Calculated properties

WMo2Se6 in P-6m2, no. 187, biaxial ε∥ = -1.5%, (0001) plane
functional: r2SCAN+D3(BJ)
hole conductivity effective mass (directional harmonic mean): 1.227 mₑ
strain energy: 7.121 meV atom⁻¹
average in-plane stress (tensile positive): -3.569 GPa

Sr2BiNbO6 in C2/m, no. 12
functional: DFT-r2SCAN
hole conductivity effective mass (directional harmonic mean): 0.460 mₑ